Within DFT-r2SCAN, BaMgSi (space group P4/nmm) is found to have a formation energy per atom of -0.48 eV/atom.
Bi$_{4}$CdSe$_{7}$ (space group P-3m1) was studied in r²SCAN+rVV10, where its formation energy per atom equals -0.48 eV/atom.
KAuHg (space group C2/m) was studied in DFT-r2SCAN, where its formation energy per atom equals -0.33 eV/atom.
Li$_{5}$Ni$_{7}$O$_{12}$ (space group P1) was studied in DFT-r2SCAN, where its formation energy per atom equals -1.47 eV/atom.
Within r²SCAN+rVV10, Ba$_{4}$Bi$_{3}$ (space group I-43d) is found to have a formation energy per atom of -1.17 eV/atom.
KCrV$_{2}$O$_{7}$ (space group P2/c) was studied in r²SCAN+U, where its formation energy per atom equals -2.39 eV/atom.
Within r²SCAN+rVV10, Sr$_{3}$Bi$_{2}$O (space group Pbam) is found to have a formation energy per atom of -1.63 eV/atom.
Sc2CoAgSn2 (space group Pmc21) was studied in r²SCAN+rVV10, where its formation energy per atom equals -0.45 eV/atom.
Th$_{5}$BSb$_{4}$ (space group I4/m) was studied in r²SCAN+rVV10, where its formation energy per atom equals -0.87 eV/atom.
Within DFT-r2SCAN, hexagonal close-packed aluminum is found to have a formation energy per atom of 0.04 eV/atom.
V$_{3}$Zn (space group Pm-3n) was studied in DFT-r2SCAN, where its formation energy per atom equals -0.02 eV/atom.
Within DFT-HSE06, Ba$_{7}$MgGe$_{8}$O$_{24}$ (space group P1) is found to have a formation energy per atom of -2.31 eV/atom.
Within DFT-HSE06, CdZn$_{3}$Ni$_{36}$O$_{40}$ (space group P-1) is found to have a formation energy per atom of -1.45 eV/atom.
La$_{4}$AsTe$_{3}$ (space group Cmmm) was studied in r²SCAN+rVV10, where its formation energy per atom equals -1.87 eV/atom.
Mo$_{3}$Zn$_{2}$C (space group P4$_{1}$32) was studied in DFT-r2SCAN, where its formation energy per atom equals -0.07 eV/atom.
Within DFT-r2SCAN, NaNi$_{4}$Zn$_{8}$ (space group I4/mmm) is found to have a formation energy per atom of -0.19 eV/atom.